| Formula | Symmetry | Case | Theory | Remark | Result |
|---|---|---|---|---|---|
| Hf3Zr2N5 | I4/mmm | - | DFT-PBEsol | without LO-TO splitting | highest-frequency Γ mode without LO–TO splitting 539 1/cm |
| VHfSi2 | P21/m | - | DFT-PBEsol | - | D(E) averaged from about 0.2 eV below to about 0.2 eV above EF 0.595 states/eV per atom |
| PtAg | P-6m2 | +2.25% uniaxial strain along [0001], other dimensions held | DFT-PBEsol | - | D(E) averaged from about 0.2 eV below to about 0.2 eV above EF 0.395 states/eV per atom; average Fermi velocity 8.743 10⁵ m/s; energy difference ΔE with respect to the unstrained lattice 6.299 meV per atom; tension-positive uniaxial stress 6.059 GPa |
| BiSe3 | P4/mmm | - | DFT-PBEsol | - | crystal density 7.350 g/cm³; mean nearest-neighbour distance 2.740 Å; lattice parameter a 2.987 Å; lattice constant c 11.29 Å; ⟨dNN⟩ (Bi site, 6-fold coordination) 2.987 Å |